First-principles data

Q: What does WC give for BaAgZnIn (R3m)?
A: The density of states within about 0.2 eV of the Fermi level is 0.745 states/eV per atom and the mean Fermi velocity is 3.977 10⁵ m/s.

Task: estimate the DFT-LDA result for Y3InO (Pm-3m).
Answer: density of states within about 0.2 eV of the Fermi level 0.514 states/eV per atom

Q: What does TM give for TiZr4 (R-3m)?
A: The density of states within about 0.2 eV of the Fermi level is 2.010 states/eV per atom.

Task: estimate the MS0 result for Si7C (Amm2) (-3% biaxial strain in the (010) plane, other dimensions held).
Answer: density of states within about 0.2 eV of the Fermi level 0.075 states/eV per atom

Task: estimate the r²SCAN result for V4CN (P-3m1).
Answer: density of states within about 0.2 eV of the Fermi level 0.553 states/eV per atom, Drude plasma energy (mean over directions) 4.207 eV, Drude plasma energy (in the basal plane) 4.019 eV, Drude plasma energy (along c) 4.560 eV, resistivity times mean free path, ρλ (mean over directions) 10.71 10⁻¹⁶ Ω m² and resistivity times mean free path, ρλ (in the basal plane) 11.21 10⁻¹⁶ Ω m²

Task: estimate the GGA-PBEsol result for Na2Rh (Fm-3m) (at 1 GPa).
Answer: density of states within about 0.2 eV of the Fermi level 1.962 states/eV per atom, mean Fermi velocity 1.315 10⁵ m/s, spin polarisation near the Fermi level -49.47 % and largest spin moment on one atom 0.371 μB

Task: estimate the MS2 result for VTiSiC3 (P3m1).
Answer: density of states within about 0.2 eV of the Fermi level 0.350 states/eV per atom

Task: estimate the r2SCAN+rVV10 result for SnCo3Ge2 (P6/mmm).
Answer: density of states within about 0.2 eV of the Fermi level 0.328 states/eV per atom

Q: What does WC give for HfTiMnRu (P4mm)?
A: The density of states within about 0.2 eV of the Fermi level is 0.642 states/eV per atom, the mean Fermi velocity is 4.150 10⁵ m/s, the spin polarisation near the Fermi level is -48.35 % and the largest spin moment on one atom is 0.749 μB.

Task: estimate the vdW-DF result for ZrNb2Pt (P4_2/mmc).
Answer: density of states within about 0.2 eV of the Fermi level 0.772 states/eV per atom

Q: What does mBEEF give for Au2In3Sb (R3m)?
A: The density of states within about 0.2 eV of the Fermi level is 0.352 states/eV per atom.

Q: What does GGA-PBEsol give for Y3Ni2Au (P4/mmm)?
A: The density of states within about 0.2 eV of the Fermi level is 0.733 states/eV per atom.

Task: estimate the MS-B86bl result for Ca2CuNiGe2 (P-4m2).
Answer: density of states within about 0.2 eV of the Fermi level 0.550 states/eV per atom

Q: What does revTPSS give for delafossite PdCoO2 (R-3m) ([11-20], [0001] shear strain component = +3.6%)?
A: The density of states within about 0.2 eV of the Fermi level is 0.159 states/eV per atom and the mean Fermi velocity is 5.321 10⁵ m/s.

Task: estimate the optB88-vdW result for Sc5N4 (R-3m).
Answer: density of states within about 0.2 eV of the Fermi level 0.302 states/eV per atom

Q: What does OFR2 give for ScAu4Al (F-43m)?
A: The density of states within about 0.2 eV of the Fermi level is 0.267 states/eV per atom.